crystal; space group; case; functional; remark; defect formation enthalpy with the Fermi energy at midgap [eV]
La2(SeO3)3; Pnma; Y on La's site, in the growth that favours it most; r2SCAN with HSE06 band edges; further charges may be stable; 0.48
SrSiO3; Pm-3m, #221; Li(Sr), optimal growth conditions for forming the defect; r2SCAN with HSE06 band edges; further charges may be stable; 0.36
α-PbO2-type SnO2; Pbcn; Ga on Sn's site, in the growth that favours it most; r2SCAN with HSE06 band edges; further charges may be stable; 1.86
Cs3IO5; Cmcm; O vacancy, site 8g at 0.19 0.75 0.25, in equilibrium with the phases into which the crystal would decompose; r2SCAN with HSE06 band edges; further charges may be stable; 0.40
4H-AlN; -; Al(i), optimal growth conditions for forming the defect; r2SCAN with HSE06 band edges; further charges may be stable; 4.70
orthorhombic CaGe2O5; -; Sm(Ca), optimal growth conditions for forming the defect; r2SCAN with HSE06 band edges; -; -1.13
PtSnTe; Pca21, #29; F(Te), optimal growth conditions for forming the defect; r2SCAN with HSE06 band edges; further charges may be stable; 1.18
Cd2BeO3; Cmc21, #36; O(i), optimal growth conditions for forming the defect; r2SCAN with HSE06 band edges; -; 2.63
Mg2CdZn2Te5; I-4m2; Li on Cd's site, in the growth that favours it most; r2SCAN+rVV10 with HSE06 band edges; further charges may be stable; 0.05
Ca2TiSnSi2O10; P-1, #2; Al(Si), optimal growth conditions for forming the defect; r2SCAN with HSE06 band edges; -; 0.75
Sc2W3O12; Pbcn, #60; O(i), optimal growth conditions for forming the defect; r2SCAN with HSE06 band edges; further charges may be stable; 2.28
wittichenite BiCu3S3; -; F(S), Wyckoff site 4a, (x, y, z) = (0.09, 0.81, 0.43), atomic chemical potentials minimizing the defect formation energy; r2SCAN with HSE06 band edges; -; 1.40